DFT results

* cubic BaRuO3: DFT (PBEsol) smallest principal value of the phonon-limited resistivity tensor at 300 K 28.73 μΩ-cm, mean spin polarisation of the phonon-limited current -73 %, magnitude of the average transport spin polarization (electron–phonon scattering only) 73 %, maximum spin polarization of the phonon-limited current over all directions 73 %
* MnNb3Se6 (P6322): DFT (PBEsol) smallest principal value of the phonon-limited resistivity tensor at 300 K 81.96 μΩ-cm
* Fe4Pd3Au (I4/mmm): DFT (PBEsol) smallest principal value of the phonon-limited resistivity tensor at 300 K 3.38 μΩ-cm, mean spin polarisation of the phonon-limited current 87 %, magnitude of the average transport spin polarization (electron–phonon scattering only) 87 %, maximum spin polarization of the phonon-limited current over all directions 89 %
* CaGdCoNi3 (R3m): DFT (PBEsol) smallest principal value of the phonon-limited resistivity tensor at 300 K 39.23 μΩ-cm, mean spin polarisation of the phonon-limited current 16 %, magnitude of the average transport spin polarization (electron–phonon scattering only) 16 %, maximum spin polarization of the phonon-limited current over all directions 19 %
* Hf2O3 (P-4m2): r2SCAN meta-GGA smallest principal value of the phonon-limited resistivity tensor at 300 K 98.74 μΩ-cm, resistivity anisotropy ρ_max/ρ_min 1.83, electrical resistivity due to phonon scattering at 77 K, calculated with Ziman's formula and the r2SCAN functional 12.84 μΩ-cm, phonon-limited temperature coefficient of resistivity α (r2SCAN, 300 K) 0.411 % per K, Drude relaxation time at 300 K (r2SCAN) 9.1 fs, ħω_p (r²SCAN) 2.15 eV
* Sc2ON (P4/nmm), spin-orbit: if heavy: r2SCAN meta-GGA smallest principal value of the phonon-limited resistivity tensor at 300 K 13.32 μΩ-cm, resistivity anisotropy ρ_max/ρ_min 2.46, electrical resistivity due to phonon scattering at 77 K in the Ziman approximation, using r2SCAN with any correction for spin-orbit interaction 0.65 μΩ-cm, phonon-limited TCR at 300 K (r2SCAN, including any SOC correction) 0.475 % per K, electron Drude lifetime τ_D at T = 300 K from r2SCAN, with spin–orbit correction if any 11.3 fs, ħω_p (r2SCAN, incl. any SOC correction) 5.10 eV
* Ti2MnNi3Sb3 (Imm2): DFT (PBEsol) smallest principal value of the phonon-limited resistivity tensor at 300 K 49.74 μΩ-cm, mean spin polarisation of the phonon-limited current -58 %, magnitude of the average transport spin polarization (electron–phonon scattering only) 58 %, maximum spin polarization of the phonon-limited current over all directions 68 %
* Cu6Zn2Al (Immm): DFT (PBEsol) smallest principal value of the phonon-limited resistivity tensor at 300 K 3.68 μΩ-cm, resistivity anisotropy ρ_max/ρ_min 1.08, phonon contribution to the electrical resistivity at 77 K (Ziman formula) 0.63 μΩ-cm, relative temperature coefficient of the electron-phonon resistivity, d(ln ρ)/dT, at 300 K 0.361 % per K, electron momentum relaxation time at 300 K (Drude model) 16.7 fs, PBEsol plasma energy 8.73 eV
* TaNbMn2Co4 (P4/mmm): DFT (PBEsol) smallest principal value of the phonon-limited resistivity tensor at 300 K 15.85 μΩ-cm, mean spin polarisation of the phonon-limited current -29 %, magnitude of the average transport spin polarization (electron–phonon scattering only) 29 %, maximum spin polarization of the phonon-limited current over all directions 29 %
* FeCoNi6 (Fm-3m): DFT (PBEsol) smallest principal value of the phonon-limited resistivity tensor at 300 K 2.08 μΩ-cm, mean spin polarisation of the phonon-limited current 93 %, magnitude of the average transport spin polarization (electron–phonon scattering only) 93 %, maximum spin polarization of the phonon-limited current over all directions 93 %
* Pd2Ag3Zn (P4/mmm): DFT (PBEsol) smallest principal value of the phonon-limited resistivity tensor at 300 K 2.21 μΩ-cm, resistivity anisotropy ρ_max/ρ_min 1.13, phonon contribution to the electrical resistivity at 77 K (Ziman formula) 0.43 μΩ-cm, relative temperature coefficient of the electron-phonon resistivity, d(ln ρ)/dT, at 300 K 0.353 % per K, electron momentum relaxation time at 300 K (Drude model) 41.0 fs, PBEsol plasma energy 7.06 eV
* Th5Sn3B (P63/mcm): DFT (PBEsol) smallest principal value of the phonon-limited resistivity tensor at 300 K 46.01 μΩ-cm, resistivity anisotropy ρ_max/ρ_min 4.10, phonon contribution to the electrical resistivity at 77 K (Ziman formula) 19.10 μΩ-cm, relative temperature coefficient of the electron-phonon resistivity, d(ln ρ)/dT, at 300 K 0.351 % per K, electron momentum relaxation time at 300 K (Drude model) 7.9 fs, PBEsol plasma energy 2.58 eV
* PtTe (R-3m): DFT (PBEsol) smallest principal value of the phonon-limited resistivity tensor at 300 K 10.35 μΩ-cm, resistivity anisotropy ρ_max/ρ_min 1.92, phonon contribution to the electrical resistivity at 77 K (Ziman formula) 2.50 μΩ-cm, relative temperature coefficient of the electron-phonon resistivity, d(ln ρ)/dT, at 300 K 0.346 % per K, electron momentum relaxation time at 300 K (Drude model) 9.9 fs, PBEsol plasma energy 6.34 eV
* MgFeCo2 (Fm-3m): DFT (PBEsol) smallest principal value of the phonon-limited resistivity tensor at 300 K 9.93 μΩ-cm, mean spin polarisation of the phonon-limited current 81 %, magnitude of the average transport spin polarization (electron–phonon scattering only) 81 %, maximum spin polarization of the phonon-limited current over all directions 81 %
* Cs2LaS2 (R-3m), spin-orbit: if heavy: r2SCAN meta-GGA smallest principal value of the phonon-limited resistivity tensor at 300 K 31.76 μΩ-cm, resistivity anisotropy ρ_max/ρ_min 27.87, electrical resistivity due to phonon scattering at 77 K in the Ziman approximation, using r2SCAN with any correction for spin-orbit interaction 8.45 μΩ-cm, phonon-limited TCR at 300 K (r2SCAN, including any SOC correction) 0.355 % per K, electron Drude lifetime τ_D at T = 300 K from r2SCAN, with spin–orbit correction if any 32.9 fs, ħω_p (r2SCAN, incl. any SOC correction) 1.78 eV
* BaInO (Pmma): DFT (PBEsol) smallest principal value of the phonon-limited resistivity tensor at 300 K 22.78 μΩ-cm, resistivity anisotropy ρ_max/ρ_min 92.60, phonon contribution to the electrical resistivity at 77 K (Ziman formula) 8.15 μΩ-cm, relative temperature coefficient of the electron-phonon resistivity, d(ln ρ)/dT, at 300 K 0.345 % per K, electron momentum relaxation time at 300 K (Drude model) 7.0 fs, PBEsol plasma energy 4.26 eV
* HoRh3B2 (P6/mmm): r2SCAN meta-GGA smallest principal value of the phonon-limited resistivity tensor at 300 K 15.58 μΩ-cm, resistivity anisotropy ρ_max/ρ_min 5.25, electrical resistivity due to phonon scattering at 77 K, calculated with Ziman's formula and the r2SCAN functional 6.36 μΩ-cm, phonon-limited temperature coefficient of resistivity α (r2SCAN, 300 K) 0.365 % per K, Drude relaxation time at 300 K (r2SCAN) 5.9 fs, ħω_p (r²SCAN) 4.97 eV
* Zr5Al3C7 (P3m1): DFT (PBEsol) smallest principal value of the phonon-limited resistivity tensor at 300 K 18.58 μΩ-cm, resistivity anisotropy ρ_max/ρ_min 13.93, phonon contribution to the electrical resistivity at 77 K (Ziman formula) 1.68 μΩ-cm, relative temperature coefficient of the electron-phonon resistivity, d(ln ρ)/dT, at 300 K 0.491 % per K, electron momentum relaxation time at 300 K (Drude model) 23.8 fs, PBEsol plasma energy 2.77 eV
* Mg2AgIn (P4/mmm), spin-orbit: if heavy: r2SCAN meta-GGA smallest principal value of the phonon-limited resistivity tensor at 300 K 7.87 μΩ-cm, resistivity anisotropy ρ_max/ρ_min 1.19, electrical resistivity due to phonon scattering at 77 K in the Ziman approximation, using r2SCAN with any correction for spin-orbit interaction 1.78 μΩ-cm, phonon-limited TCR at 300 K (r2SCAN, including any SOC correction) 0.345 % per K, electron Drude lifetime τ_D at T = 300 K from r2SCAN, with spin–orbit correction if any 9.2 fs, ħω_p (r2SCAN, incl. any SOC correction) 8.01 eV